DFT results

- amorphous Ta62La38 oxide: r²SCAN+rVV10 (remark: a learned potential made the glass) mass density ρm 7.424 g/cm3, E 88.9 GPa, mean cation coordination number 6.48, mean nearest-neighbour bond distance 2.205 angstrom, energy of formation from the elements -3.35 eV atom⁻¹
- a-AlSiOx (Al:Si = 51:49): r²SCAN+rVV10 (remark: a learned potential made the glass) mass density ρm 2.629 g/cm3, E 90.9 GPa, mean cation coordination number 4.19, mean nearest-neighbour bond distance 1.716 angstrom, energy of formation from the elements -3.04 eV atom⁻¹
- a-Ag–Ga–Si–S (20 at.% Ag, 5 at.% Ga, 25 at.% Si and 50 at.% S): r²SCAN+rVV10 (remark: a learned potential made the glass) mass density ρm 3.709 g/cm3, E 39.9 GPa, average coordination number Z 3.75, mean nearest-neighbour bond distance 2.413 angstrom, energy of formation from the elements -0.386 eV atom⁻¹
- a-LaTaHfOx (La:Ta:Hf = 46:45:9): r²SCAN+rVV10 (remark: a learned potential made the glass) mass density ρm 7.381 g/cm3, E 93.9 GPa, mean cation coordination number 6.56, mean nearest-neighbour bond distance 2.259 angstrom, energy of formation from the elements -3.47 eV atom⁻¹
- amorphous Fe–Co–Ta–B alloy (60 at.% Fe, 20 at.% Co, 8 at.% Ta and 12 at.% B): r2SCAN (remark: a learned potential made the glass) mass density ρm 8.856 g/cm3, average coordination number Z 12.3, mean nearest-neighbour bond distance 2.540 angstrom, energy of formation from the elements 0.0624 eV atom⁻¹
- a-Si-Ca-Al-O-N (cation ratio Si:Ca:Al = 64:28:8, N/(N+O) = 0.64): r²SCAN+rVV10 (remark: a learned potential made the glass) mass density ρm 2.960 g/cm3, E 152 GPa, mean cation coordination number 4.61, mean nearest-neighbour bond distance 2.011 angstrom, energy of formation from the elements -1.90 eV atom⁻¹
- a-Ge–Sb–Te–S (23 at.% Ge, 21 at.% Sb, 26 at.% Te and 30 at.% S): r²SCAN+rVV10 (remark: a learned potential made the glass) mass density ρm 4.805 g/cm3, E 24.2 GPa, average coordination number Z 2.74, mean nearest-neighbour bond distance 2.582 angstrom, energy of formation from the elements -0.0912 eV atom⁻¹
- amorphous Zn68Ge24In8 oxide: r²SCAN+rVV10 (remark: a learned potential made the glass) mass density ρm 5.279 g/cm3, E 83.1 GPa, mean cation coordination number 4.32, mean nearest-neighbour bond distance 1.954 angstrom, energy of formation from the elements -1.65 eV atom⁻¹
- a-Y-Si-Al-O-N (cation ratio Y:Si:Al = 37:33:30, N/(N+O) = 0.15): r²SCAN+rVV10 (remark: a learned potential made the glass) mass density ρm 3.854 g/cm3, E 117 GPa, mean cation coordination number 5.02, mean nearest-neighbour bond distance 2.024 angstrom, energy of formation from the elements -3.09 eV atom⁻¹
- amorphous As41Ge27Te32: r²SCAN+rVV10 (remark: a learned potential made the glass) mass density ρm 5.143 g/cm3, E 27.6 GPa, average coordination number Z 2.98, mean nearest-neighbour bond distance 2.560 angstrom, energy of formation from the elements 0.0865 eV atom⁻¹
- amorphous Zr80Si20: r2SCAN (remark: a learned potential made the glass) mass density ρm 6.125 g/cm3, average coordination number Z 12.0, mean nearest-neighbour bond distance 3.123 angstrom, energy of formation from the elements -0.298 eV atom⁻¹
- amorphous Si64Al36 oxynitride with 35% N: r²SCAN+rVV10 (remark: a learned potential made the glass) mass density ρm 2.833 g/cm3, E 148 GPa, mean cation coordination number 4.16, mean nearest-neighbour bond distance 1.741 angstrom, energy of formation from the elements -2.29 eV atom⁻¹
- a-Sb–Te–Se–S (20 at.% Sb, 30 at.% Te, 44 at.% Se and 6 at.% S): r²SCAN+rVV10 (remark: a learned potential made the glass) mass density ρm 5.149 g/cm3, E 17.7 GPa, mean nearest-neighbour bond distance 2.643 angstrom, energy of formation from the elements -0.0348 eV atom⁻¹
- a-Si-Al-Y-O-N (cation ratio Si:Al:Y = 62:30:8, N/(N+O) = 0.25): r²SCAN+rVV10 (remark: a learned potential made the glass) mass density ρm 2.992 g/cm3, E 128 GPa, mean cation coordination number 4.24, mean nearest-neighbour bond distance 1.788 angstrom, energy of formation from the elements -2.57 eV atom⁻¹
- a-Si-Al-O-N (cation ratio Si:Al = 89:11, N/(N+O) = 0.8): r²SCAN+rVV10 (remark: a learned potential made the glass) mass density ρm 2.951 g/cm3, E 219 GPa, mean cation coordination number 4.01, mean nearest-neighbour bond distance 1.738 angstrom, energy of formation from the elements -1.43 eV atom⁻¹
- amorphous CoFeB alloy (atomic ratio Co:Fe:B = 60:30:10): r2SCAN (remark: a learned potential made the glass) mass density ρm 8.230 g/cm3, average coordination number Z 12.5, mean nearest-neighbour bond distance 2.488 angstrom, energy of formation from the elements 0.0419 eV atom⁻¹
- a-Ge–As–Sb–Te (20 at.% Ge, 30 at.% As, 18 at.% Sb and 32 at.% Te): r²SCAN+rVV10 (remark: a learned potential made the glass) mass density ρm 5.463 g/cm3, E 26.9 GPa, average coordination number Z 2.97, mean nearest-neighbour bond distance 2.658 angstrom, energy of formation from the elements 0.0765 eV atom⁻¹
- a-Ge–Te–Se–S (20 at.% Ge, 32 at.% Te, 24 at.% Se and 24 at.% S): r²SCAN+rVV10 (remark: a learned potential made the glass) mass density ρm 4.311 g/cm3, E 17.0 GPa, average coordination number Z 2.45, mean nearest-neighbour bond distance 2.440 angstrom, energy of formation from the elements -0.103 eV atom⁻¹
- amorphous Hf94Ti6 oxide: r²SCAN+rVV10 (remark: a learned potential made the glass) mass density ρm 9.075 g/cm3, E 137 GPa, mean cation coordination number 6.31, mean nearest-neighbour bond distance 2.096 angstrom, energy of formation from the elements -3.69 eV atom⁻¹
- a-TiPbOx (Ti:Pb = 87:13): r²SCAN+rVV10 (remark: a learned potential made the glass) mass density ρm 4.687 g/cm3, E 102 GPa, mean cation coordination number 5.72, mean nearest-neighbour bond distance 2.042 angstrom, energy of formation from the elements -3.13 eV atom⁻¹
- a-Ge–P–Te–S (9 at.% Ge, 12 at.% P, 41 at.% Te and 38 at.% S): r²SCAN+rVV10 (remark: a learned potential made the glass) mass density ρm 4.057 g/cm3, E 18.2 GPa, average coordination number Z 2.40, mean nearest-neighbour bond distance 2.434 angstrom, energy of formation from the elements -0.0498 eV atom⁻¹
- amorphous Ge15Se50Te35: r²SCAN+rVV10 (remark: a learned potential made the glass) mass density ρm 4.802 g/cm3, E 15.1 GPa, average coordination number Z 2.36, mean nearest-neighbour bond distance 2.512 angstrom, energy of formation from the elements -0.0378 eV atom⁻¹
- a-SiBOx (Si:B = 85:15): r²SCAN+rVV10 (remark: a learned potential made the glass) mass density ρm 2.126 g/cm3, E 53.6 GPa, mean cation coordination number 3.85, mean nearest-neighbour bond distance 1.591 angstrom, energy of formation from the elements -2.92 eV atom⁻¹
- a-Si–Sb–S (9 at.% Si, 52 at.% Sb and 39 at.% S): r²SCAN+rVV10 (remark: a learned potential made the glass) mass density ρm 4.437 g/cm3, E 21.9 GPa, average coordination number Z 2.75, mean nearest-neighbour bond distance 2.580 angstrom, energy of formation from the elements -0.182 eV atom⁻¹
- amorphous Si54B46 oxynitride with 11% N: r²SCAN+rVV10 (remark: a learned potential made the glass) mass density ρm 2.097 g/cm3, E 53.1 GPa, mean cation coordination number 3.51, mean nearest-neighbour bond distance 1.537 angstrom, energy of formation from the elements -2.53 eV atom⁻¹
- a-Si-B-O-N (cation ratio Si:B = 66:34, N/(N+O) = 0.59): r²SCAN+rVV10 (remark: a learned potential made the glass) mass density ρm 2.568 g/cm3, E 151 GPa, mean cation coordination number 3.66, mean nearest-neighbour bond distance 1.628 angstrom, energy of formation from the elements -1.65 eV atom⁻¹
- amorphous Zn57Si30Ge13 oxide: r²SCAN+rVV10 (remark: a learned potential made the glass) mass density ρm 4.228 g/cm3, E 81.0 GPa, mean cation coordination number 4.20, mean nearest-neighbour bond distance 1.856 angstrom, energy of formation from the elements -2.11 eV atom⁻¹
- amorphous germanium titanium oxide (Ti/(Ge+Ti) = 0.37): r²SCAN+rVV10 (remark: a learned potential made the glass) mass density ρm 3.786 g/cm3, E 60.2 GPa, mean cation coordination number 4.40, mean nearest-neighbour bond distance 1.796 angstrom, energy of formation from the elements -2.28 eV atom⁻¹
- a-Ge–Si–Sb–Te (35 at.% Ge, 20 at.% Si, 15 at.% Sb and 30 at.% Te): r²SCAN+rVV10 (remark: a learned potential made the glass) mass density ρm 4.988 g/cm3, E 39.3 GPa, average coordination number Z 3.29, mean nearest-neighbour bond distance 2.583 angstrom, energy of formation from the elements 0.119 eV atom⁻¹
- amorphous As44Ga15S41: a learned potential ρ_mass 3.680 g/cm3, number density 39.18 atoms/nm³, MCN 2.83
- amorphous Fe–Ga–P alloy (69 at.% Fe, 19 at.% Ga and 12 at.% P): r2SCAN (remark: a learned potential made the glass) mass density ρm 7.385 g/cm3, average coordination number Z 12.0, mean nearest-neighbour bond distance 2.588 angstrom, energy of formation from the elements -0.0720 eV atom⁻¹
- a-SiBOx (Si:B = 75:25): r²SCAN+rVV10 (remark: a learned potential made the glass) mass density ρm 2.145 g/cm3, E 52.9 GPa, mean cation coordination number 3.75, mean nearest-neighbour bond distance 1.570 angstrom, energy of formation from the elements -2.86 eV atom⁻¹